Computed values

Compound  Symmetry  System  Method  Remark  Result
θ-Al2O3  C2/m  Ga–H defect pair (Ga_Al–H_i), charge 0, spin 1/2, on the Al site with 4 O at a mean 1.77 Å, about C1 symmetry, nucleus: Ga with 4 O at 1.83 to 1.89 Å and 1 H at 1.97 Å, part of the defect, 1.97 Å from the atom with the most spin  DD-PBE0 on HSE06 geometries  this charge is never the stable one  ⁶⁹Ga quadrupole coupling constant 14.8 MHz; atomic spin population (Voronoi partitioning) 0.027 electrons
a free-standing (001) film of 6 cation layers cut from antipolar orthorhombic (Pbca) HfO2  -  indexed on a 10.0 × 5.2 × 5.0 Å cell, bare, doped with 1 Ti for Hf per 52 Å² cell, dopants in the second cation layer  PBEsol on r2SCAN+rVV10 geometries  the same calculation in r2SCAN+rVV10 missed its lab check  dopant segregation energy from the center of the film (negative when segregation is favored) -0.033 eV per Ti
polar orthorhombic ZrO2 (space group 29) with cation-site Sr at 6.25% and compensating O vacancies on 3.12% of the O sublattice  -  film orientation (111), -2% biaxial strain, single quasi-random Zr30Sr2O62 supercell, lowest unconstrained path located for switching 32 formula units  GGA-PBEsol  not checked against measurements; the path passes a structure below both polar states  energy barrier for polarization reversal 19.8 meV per formula unit
saddle point for O migration into the Al/Rh-terminated (110) surface of RhAl  -  between the most stable absorbed states of O at depths ≤ 2.15 Å and 2.15–4.3 Å, at 1.3 atoms/nm²  rev-vdW-DF2  -  vertical position of O above the clean surface's outermost atoms -2.21 angstrom; shortest O–Al distance 1.75 angstrom; O Bader charge -1.43 e